Calculated properties

| Compound | Symmetry | Functional | CBM effective mass [m0] |
|---|---|---|---|
| Cd2Bi2O4BrCl | Pm | optB86b-vdW | 0.58 |